First-principles data

Task: estimate the DFT (PBEsol) result for ordered CdS0.6Se0.4 (R3m) ((0001) biaxial strain, ε = +2%).
Answer: calculated E_g 0.64 eV

Q: What does HSE06@PBE give for InNbO2S2 (P21) ((001)-plane biaxial strain: +1.6%, cell clamped out of plane)?
A: The calculated E_g is 2.70 eV.

Task: estimate the HSE06 hybrid DFT result for zinc-blende Si0.5Ge0.5 ((001) biaxial strain, ε = -1.5%).
Answer: calculated E_g 0.97 eV
In the lab, Si0.5Ge0.5 (alloy, amorphous) shows an optical gap of 1.43 eV (film, hydrogenated a-Si,Ge:H, about 50 at.% Ge, magnetron sputtered, Tauc plot).

Task: estimate the DFT-LDA result for ordered HgS0.5Se0.5 (P3m1) ((0001) biaxial strain, ε = -1.2%).
Answer: calculated E_g 0.00 eV